GGA-PBEsol predicts that GaGeInTe3 (I4mm) (under biaxial strain of +1% in the (100) plane) has a strain energy per atom of 0.769 meV/atom and an average in-plane stress (σxx + σyy)/2 (tensile > 0) of 0.549 GPa.

HISS predicts that MoS2Se6W3 (P3m1) (under biaxial strain of +1.5% in the (0001) plane) has a calculated direct band gap of 0.843 eV.

r2SCAN+D3(BJ) predicts that Mo3S2SeTe3 (Cm) (remark: without LO-TO splitting) has a top zone-centre optical mode of 406 cm^-1.

HISS predicts that PtSn (P213) (at the lattice parameters of RhSn) has a density of states N(E) averaged over approximately EF ± 0.4 eV of 0.274 states/eV per atom.